- RbKMg2BiSb [Imm2]: WC volume 33.6 Å³/atom
- orthorhombic VCoNi2Si5 [Imm2]: r2SCAN volume 12.9 Å³/atom
- tetragonal Ba3Al2O6 [I4/mmm]: r2SCAN volume 14.8 Å³/atom
- monoclinic In3AlAsSb3 [Cm]: PET-MAD-S 1.6 (machine-learned potential) volume 31.9 Å³/atom
- Ta3WN4 [C2]: MACE-MPA-0 (machine-learned potential) volume 10.7 Å³/atom
- Hf5Se8 [C2/m]: MACE-MPA-0 (machine-learned potential) volume 23.7 Å³/atom
- Hf2Ni3CuAl2 [P3m1]: r²SCAN+rVV10 volume 14.3 Å³/atom
- monoclinic Ba4GeTeIBr [P2/m]: SevenNet-l3i5 (machine-learned potential) volume 43.6 Å³/atom